{"compound": "Bi2InS4Cl", "space_group": "C2/m", "method": "r²SCAN+rVV10", "formation energy [eV per atom]": -0.72}
{"compound": "FeAsSe", "space_group": "#31", "system": "double counting: fixed, kelvin: 600", "method": "PBEsol+DMFT at 600 K with a fixed double counting", "DMFT magnetic-ion character of the band-edge states (lesser of the two edge values, 0 if there is no gap or a broad band defines it) [%]": 0.0}